DFT results

AgNi5 (Cmmm)
functional: r2SCAN
net magnetic moment: 0.58 μB/atom

CoPbF6 (R-3)
functional: HSE06
net magnetic moment: 0.38 μB/atom